First-principles data

Within transition-state theory on optB88-vdW//r2SCAN+rVV10 (no better than guessing on published processes), the initial uptake of bis(tert-butylimido)bis(dimethylamido)molybdenum with no inhibitor on bare (100) face of TiN vs. amorphous Al2O3 with 7.2 OH per nm² (precursor at 10 Pa) (remark: r2SCAN+rVV10 missed its lab check on sticking probabilities; first steps on ideal surfaces, not a film's selectivity; one patch of a glass that a learned potential made; the slab has a lower form; this approach missed its lab check on selectivity; uptake on TiN(100) may be too high) is found to have a log10(rate on TiN(100) / rate on Al2O3) at 150 °C of 0.0, a log10(rate on TiN(100) / rate on Al2O3) at 250 °C of 0.0 and a log10(rate on TiN(100) / rate on Al2O3) at 350 °C of 0.2.